First-principles data

PBE+D3(BJ) gives WMoS4 (space group Cm) a hole mass (harmonic mean over directions) of 0.665 m_e.